Calculated properties

1. amorphous HfAl2O5, reaction Hf-O + NH3 → Hf-NH2 + H-O of one molecule with one Hf-O bond, at one 2 Å bond picked as typical, with the attacked Hf bonded to 7 O, and the leaving O to 1 Al and 2 Hf at angles of 103° and 121° to the bond, at the transition state: r2SCAN+rVV10 (remark: a learned potential made the glass; other bonds change too; the attacked bond doesn't fully break) Bader atomic charge Q of the attacked hafnium centre 2.60 e, net Bader charge on the departing O -1.42 e, Bader charge of the molecule-derived N -1.46 e, QTAIM charge of the transferred H atom 0.57 e
2. thermal ALD of CuAl2 on Al/Cu-terminated θ-CuAl2(101) from [Cu(iPr-amd)]2, then AlH3(N(CH3)3), doses: 10 Pa for 2 s then 100 Pa for 10 s, with 5 s purges, iPr-amd: N,N'-diisopropylacetamidinate: a mean-field microkinetic model on rev-vdW-DF2 (worse than guessing on published processes) (remark: this model missed its lab check; growth from the precursor alone may be false; the precursor already loosens a ligand as it lands; the model has no sink for the precursor's carbon, so any that stays limits growth; saturation is unsure, as dense layers rebuild the surface; unlimited, CVD-like growth from an endless supply of gas, off the film's composition, with solid C favoured; the amount may depend on the film's assumed reach; the co-reactant alone keeps depositing its own metal) net per-cycle Al growth at 300 °C 8.7e+06 atoms/nm², net per-cycle Cu growth at 300 °C 1700 atoms/nm², net per-cycle Al growth at 400 °C 4.5e+06 atoms/nm², net per-cycle Cu growth at 400 °C 1100 atoms/nm²
3. Al(CH3CH(CH2)CH3)Cl surface species on NiAl(100) cut so that Al forms the outermost layer: rev-vdW-DF2 (remark: this method missed its lab check) reaction energy to form it from solid aluminum and gaseous CH4, HCl and H2 -0.25 eV
4. Ti2N in P42/mnm, Re migration by the vacancy mechanism, on Ti's site, paired with a vacancy of Ti: RPBE on r2SCAN geometries (remark: not checked against measurements; activation energies built on it missed their lab check) barrier to long-range 3D migration 3.41 eV, highest saddle-point energy for solute jumps, relative to the most stable solute–vacancy pair 3.41 eV
5. the first intermediate in the aqueous cleavage of the Si-N bond of Si(CH3)(NH2)2-NHSiH3 (a cluster model of SiCN) by HF with HCl, 3 further explicit waters, etchant at 1 mol/L, its parts already together, associative path; at this point: adduct: B3LYP-D4/C-PCM Si–N(leaving group) distance 1.723 Å, internuclear separation R(Si–F) of the new bond 1.726 Å, bond angle between the newly attached and departing groups 90 degrees
6. Zn–Se bond scission in Zn(OH)(H2O)2-SeH, a molecular model of ZnSe, via acidic hydrolysis with H3O⁺ in water, 3 more waters included explicitly, 1 mol dm⁻³ etchant, proceeds by hydrolysis: PBE0-D3(BJ)/SMD//B3LYP-D4 (remark: this method missed its lab check; the change with temperature is unreliable; the metal has fewer neighbors than in many solids, so may react far more easily than its film; the metal may hold too few waters; ωB97M-V's barriers on metals are below measured ones) log10 of the per-bond transition state theory rate in s⁻¹ at 80 °C in 1 M etchant 4.7, log10 of the per-bond transition state theory rate in s⁻¹ at 160 °C in 1 M etchant 6.3
7. RhH(PF3)2* + H* → Rh(PF3)2* + H2* on RhAl(110) (Al/Rh termination): harmonic transition-state theory on rev-vdW-DF2 (remark: this method missed its lab check on barriers; only an estimate, as no saddle converged) log10 of the forward reaction rate per site in s⁻¹ at unit coverages and 200 °C 9.2, log10 of the forward reaction rate per site in s⁻¹ at unit coverages and 300 °C 9.9, log10 of the forward reaction rate per site in s⁻¹ at unit coverages and 400 °C 10.5, log10(k_rev/s⁻¹) at 300 °C, per site at unit coverages 11.7
8. Pd2Si in P-62m, Fe2P structure, under uniaxial tensile stress along [10-10]: r2SCAN (remark: past the first instability in r2SCAN) relative change in volume ΔV/V_0 under 20% tensile strain 3.1 %, relative change in volume ΔV/V_0 under 22.5% tensile strain 3.8 %, relative change in volume ΔV/V_0 under 25% tensile strain 4.7 %, relative change in volume ΔV/V_0 under 27.5% tensile strain 5.6 %, relative change in volume ΔV/V_0 under 30% tensile strain 6.5 %, relative change in volume ΔV/V_0 under 32.5% tensile strain 7.4 %
9. anatase TiO2 with 2 Y for Ti and 1 W for Ti in 16 formula units, lowest arrangement found, stress-free, space group P1, the ideal anatase cell's axes a ≤ b: LDA (remark: not checked against measurements; includes local shifts around the defects) mean polar off-centring of titanium along the a axis 0.018 Å, mean Ti polar displacement along the b axis 0.011 Å, average polar shift of Ti in the c direction 0.000 Å
10. Ag-for-Si substitution at the (011) twin boundary of MnP-structure NiSi, with 3.01 solute atoms per square nanometre: PBEsol + Landauer transport (remark: the same calculation in r2SCAN missed its lab check on pure metals' clean boundaries; the solute hardly binds there; the solute's site lies off the boundary plane; may not be converged) Δγ_GB (specific resistance change from the clean GB) 0.7 fΩ m², RA 2.48 fΩ m², mean electron reflectivity 58.6 %, specific Landauer conductance (per unit area) 0.2363 ×10¹⁵ S/m²
11. aqueous conversion of [Ce(C2O4)3(H2O)2]³⁻ (distorted dodecahedral, doublet, ligand bound by 6 carboxyl O) to [Ce(C2O4)3(H2O)3]³⁻ (capped square antiprismatic, doublet, ligand bound by 6 carboxyl O), balanced by liquid water; ligand, in any protonation state: oxalate: r2SCAN-D4/SMD//B3LYP-D4 with no outer waters (remark: not checked against measurements; Ce's f orbital was held fixed, which can move it by several kJ/mol) standard-state Gibbs free energy change (25 °C) 12.6 kJ mol⁻¹
12. α-Al2O3 in R-3c, Si on Al's site next to Zr on Al's site, charge +1, spin 1/2, about C1 symmetry, nucleus: O with 3 Al at 1.84 to 1.93 Å and 1 Zr at 2.09 Å, 2.09 Å from the atom with the most spin: r2SCAN on HSE06 geometries (remark: this charge is never the stable one) ¹⁷O quadrupole coupling constant -2.60 MHz, net spin within the atom's Voronoi cell 0.055 electrons
13. hydroxylated rutile SnO2(110), with 4.7 terminal OH and 4.7 bridging OH per nm², reaction O-H* + O-SnMe3* → (O)2SnMe2* + CH4 (later ligand exchange; following O-H* + SnMe4 → O-SnMe3* + CH4; the grafted Sn is bonded to one O of the surface), 1.29 nm² cell: r2SCAN+rVV10 (remark: this method missed its lab check on barriers; sensitive to the slab's thickness) ΔE‡ 1.14 eV, energy barrier of the reverse surface reaction, from adsorbed products 1.50 eV
14. wurtzite GaN in P63mc, In dopant on a Ga site neighboring an interstitial F atom (In_Ga–F_i), charge 0, spin 1/2, about C1 symmetry, nucleus: In with 4 N at 2.12 to 2.14 Å, part of the defect, 3.44 Å from the atom with the most spin: DD-PBE0 on HSE06 geometries (remark: this charge is never the stable one; the isotropic part lacks core polarization) Fermi contact hyperfine parameter a of ¹¹⁵In -1.27 MHz, ¹¹⁵In anisotropic HF coupling A_aniso (A∥ = A_iso + 2A_aniso) 0.33 MHz
15. amorphous ternary oxide containing indium and zinc in a mole ratio of 2 to 1, O atom (bonded to 3 In and 1 Zn at 2.13 to 2.23 Å), quenched sample no. 8, free of defects: LAK on r2SCAN geometries (remark: such values missed their lab check; a learned potential made the glass) oxygen-17 quadrupolar coupling C_Q -1.56 MHz
16. HfO2 in the centrosymmetric orthorhombic Pbcn structure with aluminum substituting for 6.25% of the cations and hydrogen for 3.12% of the anions, stress-free, Hf30Al2O62H2 SQS supercell, one configuration: r2SCAN+rVV10 effective coordination of H atoms 2.5, average bond length l_av of H 2.166 Å
17. gas-phase DEA reaction ZrF4(NH3) + e⁻ → ZrF3(NH3) + F⁻: CCSD(T)//ωB97X-D3(BJ) (remark: not checked against measurements) E_th (thermochemical, 0 K) 3.50 eV
18. C_i near SiO2 on polar-face 4H-SiC (model 3), interface 2 between 4H-SiC (C face, (000-1)) and amorphous SiO2, 5.0 Å into the SiO2, bonded to 1 O + 1 Si at charge +2, to 1 O + 2 Si at charge -2: HSE06 (remark: one site in one model) net magnetic moment (spin only) in charge state -1 1 Bohr magnetons, nearest-neighbor distance of the C atom, to O, charge state -1 1.336 Å, IAO-based partial atomic charge on C at total charge -1 -0.49 e, largest local magnetic moment by Hirshfeld analysis, on C, charge state -1 0.48 Bohr magnetons
19. reconstructed, initially unterminated m-HfO2(001) with 2 Br substituting for each O (2.8 per nm²), recoil ejection of Br from the surface, outermost Br atom with 1 Br-Hf bond to the surface, recoil along the outward surface normal, 1.06 nm² cell, 0 K: r2SCAN (remark: not checked against measurements) single-point removal energy of neutral Br with no geometry optimization 5.02 eV
20. bilayer of GaSe-type GaInS2 (S-In-Ga-S from the bottom) on PtSe2 with its upper layer shifted 1/6 of the cell's long diagonal from AbC CaaC stacking, site letters ordered from the bottom, upper-case letters for anions, strained to a shared in-plane lattice, AbC AbbA configuration at 1/3: r2SCAN+rVV10 (remark: not checked against measurements) energy relative to AbC AbbA stacking 45.47 meV per unit cell, interlayer spacing d (between the facing atomic planes) 3.494 Å, Δφ (electrostatic potential in vacuum, above minus below) 440.3 mV
21. amorphous ternary oxide containing indium and gallium in a mole ratio of 1 to 1, O atom (neighbours Ga at 1.91 Å (which has 5 O), In at 2.09 Å (6 O), In at 2.11 Å (5 O)), quenched sample no. 5, free of defects, convolved with a 1 eV broadening function, energies calibrated on the observed peak of ZnO: r2SCAN with a full core hole (remark: such values missed their lab check; a learned potential made the glass) O K-edge absorption onset at a cross section of 0.25 Mb 531.57 eV, O K-edge XAS centroid (528–548 eV) 538.62 eV, energy position of peak 1 of 2 in the O K-edge X-ray absorption near-edge structure 533.0 eV, O K-edge NEXAFS peak energy (2nd peak out of 2) 539.9 eV
22. ZrC in Fm-3m, vacancy-mediated Os diffusion, on the C sublattice, in a pair with one C vacancy: r2SCAN Bader atomic charge of osmium in the transition-state configuration -0.73 e, m_Os at the TS 0 Bohr magnetons, saddle-point relaxation volume 21.6 Å3, shortest Os-C interatomic distance at the saddle point 1.99 Å, shortest Os-Zr interatomic distance at the saddle point 2.29 Å
23. a-InGaZnO (In:Ga:Zn = 2:1:2), H atom (neighbours Zn at 1.87 Å (which has 3 O), In at 1.97 Å (5 O), In at 2.18 Å (4 O); nearest O at 2.71 and 2.73 Å) at an O vacancy holding one H (charge +1; as H on metal; the missing O was bonded to 2 In and 1 Zn; nearest metals In at 2.0 Å, Zn at 2.1 Å, In at 2.1 Å, Zn at 2.9 Å and Ga at 3.6 Å): r2SCAN (remark: such values missed their lab check, which had only other elements; a learned potential made the glass; the sign means little, as η is near 1) C_Q (e²qQ/h) of ²H 0.033 MHz, η_Q 0.98
24. Al(CH2CHCH2)(CH3)2(ads) on Ni2Al3(10-11) with Al termination: rev-vdW-DF2 ΔE_ZPE upon adsorption -0.03 eV, adsorbate net charge from Bader charge analysis -1.84 e, ΔWF on adsorption, 1.21 nm² per adsorbate 0.07 eV, upper end of the adsorbate's harmonic vibrational spectrum 2997 cm^-1